Calculated properties

Task: estimate the optB86b-vdW result for ZrWN₂ (space group P6̄, #174).
Answer: heat of formation -1.2 eV/atom

Task: estimate the DFT (PBEsol) result for Ba₂PbF₆ (space group Immm, #71) (remark: without LO-TO splitting).
Answer: highest phonon wavenumber at q = 0 (without LO–TO splitting) 308 cm⁻¹

Q: What does hybrid DFT (HSE06) give for SrIrSn (space group P4/nmm, #129)?
A: The incompressibility is 57 GPa.

Q: What does DFT-LDA give for Ba2IrZnN (space group P4/mmm) (remark: without LO-TO splitting)?
A: The highest phonon wavenumber at q = 0 (without LO–TO splitting) is 878 cm⁻¹.